Computed values

PBE gives wurtzite beryllium telluride (-1.2% (0001) biaxial strain) a strain perpendicular to the (0001) plane of 0.383 %.
PBEsol predicts that Li4PCl (R-3m, rhombohedral) (+2% (0001) biaxial strain) has a strain perpendicular to the (0001) plane of -0.944 %.
PBE+D3(BJ) gives AlB5N6 (P-62m, hexagonal) (+1.5% (0001) biaxial strain) a strain perpendicular to the (0001) plane of 0.010 %.
PBEsol predicts that Cs2Tl2I3Cl3 (R3m) (+1% biaxial strain in the (0001) plane) has a strain perpendicular to the (0001) plane of -1.243 %.
PBE+D3(BJ) predicts that Bi2TeI (R-3m, rhombohedral) (-1.2% (0001) biaxial strain) has a strain perpendicular to the (0001) plane of 1.488 %.
rev-vdW-DF2 gives ZnSnO3 (R3m) (+1.2% biaxial strain in the (0001) plane) a strain perpendicular to the (0001) plane of -1.573 %.
PBE predicts that NbMoCN (P3m1, trigonal) (+2.4% (0001) biaxial strain) has a strain perpendicular to the (0001) plane of -1.150 %.
PBE gives In4P2AsSb (R3m) (+0.8% biaxial strain in the (0001) plane) a strain perpendicular to the (0001) plane of -0.442 %.
PBE predicts that Na2LiF3 (P-3m1, trigonal) (+1% (0001) biaxial strain) has a strain perpendicular to the (0001) plane of -0.584 %.
PBE+D3(BJ) predicts that In3GaSe4 (P3m1, trigonal) (-3% (0001) biaxial strain) has a strain perpendicular to the (0001) plane of 1.740 %.
PBEsol gives Sc3In2N5 (R-3m) (-2.4% biaxial strain in the (0001) plane) a strain perpendicular to the (0001) plane of 1.337 %.
PBE gives 4H-carborundum (+3.6% (0001) biaxial strain) a strain perpendicular to the (0001) plane of -0.630 %.